{"compound": "amorphous phase of InGaZnO4 (270 K/ps quench)", "system": "O atom (bonded to 3 In and 1 Zn; 2.96 Å from the defect) at an O vacancy holding one H (charge +1; as H on metal; the missing O was bonded to 1 In and 3 Zn; nearest metals Zn at 1.9 Å, Zn at 2.3 Å, In at 2.6 Å, Zn at 2.9 Å and Ga at 3.2 Å)", "method": "r²SCAN", "remark": "such values missed their lab check; a learned potential made the glass; includes a lasting rearrangement of the glass", "oxygen-17 quadrupolar coupling C_Q [MHz]": -2.05, "EFG tensor asymmetry": 0.64}